Simulation summary

Crystal, System, Functional, Remark, Result
α-AlF3(01-12) at the pentacoordinated surface site, "ligand transfer F* + HBr → Br* + HF, which hands Br to a top Al atom (originally bonded to 5 F), 1.92 nm² cell", HSE06-D3(BJ)//r2SCAN+rVV10, not checked against measurements, "energy of the most stable bound state found, relative to the separated reactants -1.21 eV"
non-crystalline Al2O3 with 7.2 F atoms per square nanometre, "ligand transfer F* + SiCl3(CH3) → Cl* + SiFCl2(CH3), which hands Cl to a top Al atom (originally bonded to 2 O and 2 F), 1.11 nm² cell", r2SCAN+rVV10, "not checked against measurements; one patch of a glass that a learned potential made; the surface is metastable, as it has a lower form", "energy of the most stable bound state found, relative to the separated reactants -1.17 eV; reaction energy from the most strongly bound state found to the separated products 0.89 eV"
"(10-10) surface of fluorinated wurtzite-type ZnO, 11.9 F atoms/nm²", "ligand transfer F* + MoO2Cl2 → Cl* + MoO2FCl, which hands Cl to a top Zn atom (originally bonded to 4 F and 1 O), 1.34 nm² cell", RPBE//r2SCAN+rVV10, "not checked against measurements; the surface is metastable, as it has a lower form", "energy of the most stable bound state found, relative to the separated reactants 0.11 eV"
InF3(01-12), "ligand transfer F* + HCl → Cl* + HF, which hands Cl to a top In atom (originally bonded to 6 F), 1.17 nm² cell", r2SCAN+rVV10, not checked against measurements, "energy of the most stable bound state found, relative to the separated reactants -1.48 eV; reaction energy from the most strongly bound state found to the separated products 1.16 eV"
fluorinated β-Ga2O3(010) with 11.6 F/nm², "ligand transfer F* + B(NMe2)3 → NMe2* + BF(NMe2)2, which hands NMe2 to a top Ga atom (originally bonded to 3 F and 2 O), 1.37 nm² cell", HSE06-D3(BJ)//r2SCAN+rVV10, "not checked against measurements; the surface is metastable, as it has a lower form", "energy of the most stable bound state found, relative to the separated reactants -2.13 eV; reaction energy from the most strongly bound state found to the separated products 0.96 eV"
HfF4 surface with (100) orientation, "ligand transfer F* + Ti(NMe2)4 → NMe2* + TiF(NMe2)3, which hands NMe2 to a top Hf atom (originally bonded to 6 F), 1.52 nm² cell", rev-vdW-DF2//r2SCAN+rVV10, not checked against measurements, "energy of the most stable bound state found, relative to the separated reactants -2.15 eV; reaction energy from the most strongly bound state found to the separated products 1.62 eV"
MgF2 surface with (110) orientation, "ligand transfer F* + SiCl3(CH3) → Cl* + SiFCl2(CH3), which hands Cl to a top Mg atom (originally bonded to 5 F), 1.58 nm² cell", HSE06-D3(BJ)//r2SCAN+rVV10, not checked against measurements, "energy of the most stable bound state found, relative to the separated reactants -1.38 eV"
ScF3(100) at its fivefold site, "ligand transfer F* + BBr3 → Br* + BFBr2, which hands Br to a top Sc atom (originally bonded to 5 F), 1.62 nm² cell", ωB97M-V//r2SCAN+rVV10, not checked against measurements, "energy of the most stable bound state found, relative to the separated reactants -2.42 eV; reaction energy from the most strongly bound state found to the separated products 1.63 eV"
"PbF2 (β polymorph), (111) surface", "ligand transfer F* + SiCl2(CH3)2 → Cl* + SiFCl(CH3)2, which hands Cl to a top Pb atom (originally bonded to 7 F), 1.35 nm² cell", rev-vdW-DF2//r2SCAN+rVV10, not checked against measurements, "energy of the most stable bound state found, relative to the separated reactants -0.92 eV"
"ZrF4 (β polymorph), (100) surface", "ligand transfer F* + Al(CH3)3 → CH3* + AlF(CH3)2, which hands CH3 to a top Zr atom (originally bonded to 6 F), 1.54 nm² cell", rev-vdW-DF2//r2SCAN+rVV10, not checked against measurements, "energy of the most stable bound state found, relative to the separated reactants -1.43 eV; reaction energy from the most strongly bound state found to the separated products 1.72 eV"